Calculated properties

At the DFT-HSE06 level, GaCuO2 [C2/m] shows a calculated band gap of 2.44 eV. As measured, GaCuO2 (phase not stated) has an optical gap of 3.6 eV (direct absorption edge, at F and L points). At the r2SCAN+D4 level, Sr3InPO3 [P6_3/mmc] shows a formation energy per atom of -1.84 eV per atom. According to PET-OMat-S (machine-learned potential), Hf4Nb4ZnIn [Cmmm] (remark: without LO-TO splitting) has a highest Γ-point phonon frequency of 217 cm^-1. According to MS0, ordered Hg0.25Mg0.75Te0.75Se0.25 [R3m] (remark: doubtful) has a conduction-band effective mass of 0.16 m0. According to DFT-r2SCAN, Ti6VMoC4 [R3m] has a phonon-limited in-plane resistivity ρab at room temperature of 62.68 uOhm cm, a c-axis ρe-ph at room temperature of 77.47 uOhm cm, an electron-phonon coupling constant λ of 0.555 and an electron mean free path at room temperature of 2.548 nm. At the DFT-HSE06 level, Pb6S3SeTe2 [C2/m] shows a calculated lowest direct band-gap energy E_dir of 0.819 eV. According to r2SCAN+rVV10, AuCrS2 [R-3m] ((10-10)-plane biaxial strain: +1%) has a largest single-site spin moment (m_max) of 2.887 Bohr magnetons. At the WC level, LuGaSe2 [R-3m] shows a B0 of 45 GPa.